Simulation summary

Within SOGGA, Ba2Rh4Ge2AsP (Amm2) is found to have a volume of 20.2 Å³/atom. the hafnium zirconium oxide HfZrO4 (I-4m2) was studied in r2SCAN, where its volume equals 14.1 Å³/atom. Within r2SCAN, intermetallic V3Co2Ir (C2/m) is found to have a volume of 12.2 Å³/atom. Within OFR2, the osmium silicide OsSi2 (Fm-3m) is found to have a volume of 15.3 Å³/atom. the hafnium zirconium chloride HfZr3Cl8 (R3m) was studied in rVV10, where its volume equals 21.7 Å³/atom. Within PBEsol+D3(BJ), AsNO (Cc) is found to have a volume of 14.3 Å³/atom. the scandium aluminum nitride Sc2AlN3 (Immm) (pressurized to 2 GPa) was studied in BEEF-vdW, where its volume equals 10.5 Å³/atom. Within PET-OMAD-S+D3(BJ) (machine-learned potential), Sb2S2Te (R-3m) is found to have a volume of 24.6 Å³/atom. ZnGePAs (R3m) was studied in LDA, where its volume equals 20.6 Å³/atom. Within PBEsol, the lanthanum rhodium germanide La2Rh3Ge (R-3m) (-3% (0001) biaxial strain) is found to have a volume of 17.7 Å³/atom. Within LDA, intermetallic Ti3Cu2 (I4/mmm) (pressurized to 4 GPa) is found to have a volume of 13.5 Å³/atom. Within r2SCAN, the strontium aluminum silicide SrAlSi (Cmcm) is found to have a volume of 23.2 Å³/atom. intermetallic V5Cu (Cmmm) was studied in PET-OMat-S (machine-learned potential), where its volume equals 13.2 Å³/atom. K2Na2SeTe (P4mm) was studied in PBEsol, where its volume equals 31.1 Å³/atom. the indium gallium antimonide In4Ga3Sb7 (R3m) was studied in r2SCAN, where its volume equals 32.5 Å³/atom. intermetallic Rh3Cu (P4/mmm) was studied in PET-OMAD-S (machine-learned potential), where its volume equals 13.0 Å³/atom.